With SCAN, we obtain for P substituting for O (site 4 of 4) in Sn3GeO8 [Pmmm] (1 in 16) a M_tot per cell of 1 Bohr magnetons and a largest on-site spin moment of 0.349 Bohr magnetons.

Calculations on Li substituting for C (site 1 of 2) in graphite (C) [P63/mmc] (2.08% Li) with rev-vdW-DF2 (remark: doubtful: the cell's symmetry or starting geometry may have kept it from a lower structure) yield a M_tot per cell of 2.998 Bohr magnetons and a largest on-site spin moment of 0.397 Bohr magnetons.

With LDA, we obtain for a neutral germanium-site vacancy in B20 cobalt monogermanide [#198] (32-atom cell) (remark: doubtful: the moment doesn't fit the electron count, so bands are partly filled on this k-mesh) a M_tot per cell of 3.062 Bohr magnetons and a largest on-site spin moment of 0.417 Bohr magnetons.

Calculations on a neutral niobium-site vacancy in rhombohedral perovskite potassium niobate (35-atom cell) with LDA yield a M_tot per cell of 5 Bohr magnetons and a largest on-site spin moment of 0.682 Bohr magnetons.